DFT results

When gaseous Sn(SH)3 (name: tris(sulfanyl)tin) is calculated with binary-encounter-Bethe (BEB) theory on Hartree-Fock orbitals with an ωB97M-V threshold (remark: not checked against measurements), the electron-impact ionization rate coefficient (Maxwellian electrons, kT = 2 eV) is 7.3e-16 m³/s, the electron-impact ionization rate coefficient (Maxwellian electrons, kT = 3 eV) is 5.1e-15 m³/s, the electron-impact ionization rate coefficient (Maxwellian electrons, kT = 5 eV) is 2.9e-14 m³/s and the electron-impact ionization rate coefficient (Maxwellian electrons, kT = 10 eV) is 1.3e-13 m³/s.

When gaseous Sb(SiH3)3 (name: tris(silyl)antimony) is calculated with binary-encounter-Bethe (BEB) theory on Hartree-Fock orbitals with an ωB97M-V threshold (remark: not checked against measurements), the electron-impact ionization rate coefficient (Maxwellian electrons, kT = 2 eV) is 8.1e-16 m³/s, the electron-impact ionization rate coefficient (Maxwellian electrons, kT = 3 eV) is 5.8e-15 m³/s, the electron-impact ionization rate coefficient (Maxwellian electrons, kT = 5 eV) is 3.3e-14 m³/s and the electron-impact ionization rate coefficient (Maxwellian electrons, kT = 10 eV) is 1.5e-13 m³/s.

When gaseous InCl2(OSiH3) (name: dichloro(siloxo)indium) is calculated with binary-encounter-Bethe (BEB) theory on Hartree-Fock orbitals with an ωB97M-V threshold (remark: not checked against measurements), the electron-impact ionization rate coefficient (Maxwellian electrons, kT = 2 eV) is 2.2e-16 m³/s, the electron-impact ionization rate coefficient (Maxwellian electrons, kT = 3 eV) is 2.3e-15 m³/s, the electron-impact ionization rate coefficient (Maxwellian electrons, kT = 5 eV) is 1.7e-14 m³/s and the electron-impact ionization rate coefficient (Maxwellian electrons, kT = 10 eV) is 9.6e-14 m³/s.

We ran binary-encounter-Bethe (BEB) theory on Hartree-Fock orbitals with an ωB97M-V threshold on gaseous CrO2I2 (name: diiododioxochromium) (remark: not checked against measurements; its ionization threshold is unsure; Hartree-Fock's electronic state may differ from DFT's) and found that its electron-impact ionization rate coefficient (Maxwellian electrons, kT = 2 eV) is 4.6e-16 m³/s, its electron-impact ionization rate coefficient (Maxwellian electrons, kT = 3 eV) is 3.6e-15 m³/s, its electron-impact ionization rate coefficient (Maxwellian electrons, kT = 5 eV) is 2.2e-14 m³/s and its electron-impact ionization rate coefficient (Maxwellian electrons, kT = 10 eV) is 1.1e-13 m³/s.

We ran binary-encounter-Bethe (BEB) theory on Hartree-Fock orbitals with an ωB97M-V threshold on gaseous PhNO2 (name: nitrobenzene) (remark: not checked against measurements) and found that its electron-impact ionization rate coefficient (Maxwellian electrons, kT = 2 eV) is 2.7e-16 m³/s, its electron-impact ionization rate coefficient (Maxwellian electrons, kT = 3 eV) is 2.3e-15 m³/s, its electron-impact ionization rate coefficient (Maxwellian electrons, kT = 5 eV) is 1.6e-14 m³/s and its electron-impact ionization rate coefficient (Maxwellian electrons, kT = 10 eV) is 8.9e-14 m³/s.

We ran binary-encounter-Bethe (BEB) theory on Hartree-Fock orbitals with an ωB97M-V threshold on gaseous In(OiPr)2 (name: diisopropoxoindium) (remark: not checked against measurements) and found that its electron-impact ionization rate coefficient (Maxwellian electrons, kT = 2 eV) is 4.8e-16 m³/s, its electron-impact ionization rate coefficient (Maxwellian electrons, kT = 3 eV) is 3.7e-15 m³/s, its electron-impact ionization rate coefficient (Maxwellian electrons, kT = 5 eV) is 2.5e-14 m³/s and its electron-impact ionization rate coefficient (Maxwellian electrons, kT = 10 eV) is 1.4e-13 m³/s.

When gaseous H2 (name: hydrogen) is calculated with binary-encounter-Bethe (BEB) theory on Hartree-Fock orbitals with an ωB97M-V threshold (remark: not checked against measurements), the electron-impact ionization rate coefficient (Maxwellian electrons, kT = 2 eV) is 2.5e-18 m³/s, the electron-impact ionization rate coefficient (Maxwellian electrons, kT = 3 eV) is 5.2e-17 m³/s, the electron-impact ionization rate coefficient (Maxwellian electrons, kT = 5 eV) is 6.4e-16 m³/s and the electron-impact ionization rate coefficient (Maxwellian electrons, kT = 10 eV) is 5e-15 m³/s.

We ran binary-encounter-Bethe (BEB) theory on Hartree-Fock orbitals with an ωB97M-V threshold on gaseous Ru(chd)(CO)3 (name: tricarbonyl(1,3-cyclohexadiene)ruthenium) (remark: not checked against measurements; Hartree-Fock's electronic state may differ from DFT's) and found that its electron-impact ionization rate coefficient (Maxwellian electrons, kT = 2 eV) is 7.2e-16 m³/s, its electron-impact ionization rate coefficient (Maxwellian electrons, kT = 3 eV) is 5e-15 m³/s, its electron-impact ionization rate coefficient (Maxwellian electrons, kT = 5 eV) is 3.1e-14 m³/s and its electron-impact ionization rate coefficient (Maxwellian electrons, kT = 10 eV) is 1.6e-13 m³/s.

We ran binary-encounter-Bethe (BEB) theory on Hartree-Fock orbitals with an ωB97M-V threshold on gaseous In(allyl)Me2 (name: (allyl)dimethylindium) (remark: not checked against measurements) and found that its electron-impact ionization rate coefficient (Maxwellian electrons, kT = 2 eV) is 7.1e-16 m³/s, its electron-impact ionization rate coefficient (Maxwellian electrons, kT = 3 eV) is 4.6e-15 m³/s, its electron-impact ionization rate coefficient (Maxwellian electrons, kT = 5 eV) is 2.6e-14 m³/s and its electron-impact ionization rate coefficient (Maxwellian electrons, kT = 10 eV) is 1.3e-13 m³/s.

When gaseous Co(SiH3)(CO)4 (name: tetracarbonyl(silyl)cobalt) is calculated with binary-encounter-Bethe (BEB) theory on Hartree-Fock orbitals with an ωB97M-V threshold (remark: not checked against measurements; its ionization threshold is unsure; Hartree-Fock's electronic state may differ from DFT's), the electron-impact ionization rate coefficient (Maxwellian electrons, kT = 2 eV) is 3.3e-16 m³/s, the electron-impact ionization rate coefficient (Maxwellian electrons, kT = 3 eV) is 2.4e-15 m³/s, the electron-impact ionization rate coefficient (Maxwellian electrons, kT = 5 eV) is 1.5e-14 m³/s and the electron-impact ionization rate coefficient (Maxwellian electrons, kT = 10 eV) is 8.8e-14 m³/s.

When gaseous GaF(OH)2 (name: fluorodihydroxogallium) is calculated with binary-encounter-Bethe (BEB) theory on Hartree-Fock orbitals with an ωB97M-V threshold (remark: not checked against measurements), the electron-impact ionization rate coefficient (Maxwellian electrons, kT = 2 eV) is 3.6e-17 m³/s, the electron-impact ionization rate coefficient (Maxwellian electrons, kT = 3 eV) is 4.7e-16 m³/s, the electron-impact ionization rate coefficient (Maxwellian electrons, kT = 5 eV) is 4.5e-15 m³/s and the electron-impact ionization rate coefficient (Maxwellian electrons, kT = 10 eV) is 3.2e-14 m³/s.

We ran binary-encounter-Bethe (BEB) theory on Hartree-Fock orbitals with an ωB97M-V threshold on gaseous ZnH(vinyl) (name: hydrido(vinyl)zinc) (remark: not checked against measurements) and found that its electron-impact ionization rate coefficient (Maxwellian electrons, kT = 2 eV) is 2.5e-16 m³/s, its electron-impact ionization rate coefficient (Maxwellian electrons, kT = 3 eV) is 1.9e-15 m³/s, its electron-impact ionization rate coefficient (Maxwellian electrons, kT = 5 eV) is 1.2e-14 m³/s and its electron-impact ionization rate coefficient (Maxwellian electrons, kT = 10 eV) is 5.8e-14 m³/s.

We ran binary-encounter-Bethe (BEB) theory on Hartree-Fock orbitals with an ωB97M-V threshold on gaseous PH(CF3) (name: hydrido(trifluoromethyl)phosphorus) (remark: not checked against measurements) and found that its electron-impact ionization rate coefficient (Maxwellian electrons, kT = 2 eV) is 1e-16 m³/s, its electron-impact ionization rate coefficient (Maxwellian electrons, kT = 3 eV) is 9.2e-16 m³/s, its electron-impact ionization rate coefficient (Maxwellian electrons, kT = 5 eV) is 6.6e-15 m³/s and its electron-impact ionization rate coefficient (Maxwellian electrons, kT = 10 eV) is 4e-14 m³/s.

We ran binary-encounter-Bethe (BEB) theory on Hartree-Fock orbitals with an ωB97M-V threshold on gaseous Rh(hfac)(C2H4)2 (name: bis(ethylene)(hexafluoroacetylacetonato)rhodium) (remark: not checked against measurements; Hartree-Fock's electronic state may differ from DFT's) and found that its electron-impact ionization rate coefficient (Maxwellian electrons, kT = 2 eV) is 5.9e-16 m³/s, its electron-impact ionization rate coefficient (Maxwellian electrons, kT = 3 eV) is 4.4e-15 m³/s, its electron-impact ionization rate coefficient (Maxwellian electrons, kT = 5 eV) is 2.9e-14 m³/s and its electron-impact ionization rate coefficient (Maxwellian electrons, kT = 10 eV) is 1.6e-13 m³/s.

We ran binary-encounter-Bethe (BEB) theory on Hartree-Fock orbitals with an ωB97M-V threshold on gaseous Zn(OH)(Me-amd) (name: (N,N'-dimethylacetamidinato)(hydroxo)zinc) (remark: not checked against measurements) and found that its electron-impact ionization rate coefficient (Maxwellian electrons, kT = 2 eV) is 5.4e-16 m³/s, its electron-impact ionization rate coefficient (Maxwellian electrons, kT = 3 eV) is 3.5e-15 m³/s, its electron-impact ionization rate coefficient (Maxwellian electrons, kT = 5 eV) is 2.1e-14 m³/s and its electron-impact ionization rate coefficient (Maxwellian electrons, kT = 10 eV) is 1.1e-13 m³/s.

When gaseous HfOCl (name: chlorooxohafnium) is calculated with binary-encounter-Bethe (BEB) theory on Hartree-Fock orbitals with an ωB97M-V threshold (remark: not checked against measurements; Hartree-Fock's electronic state may differ from DFT's), the electron-impact ionization rate coefficient (Maxwellian electrons, kT = 2 eV) is 4.9e-16 m³/s, the electron-impact ionization rate coefficient (Maxwellian electrons, kT = 3 eV) is 2.9e-15 m³/s, the electron-impact ionization rate coefficient (Maxwellian electrons, kT = 5 eV) is 1.5e-14 m³/s and the electron-impact ionization rate coefficient (Maxwellian electrons, kT = 10 eV) is 7e-14 m³/s.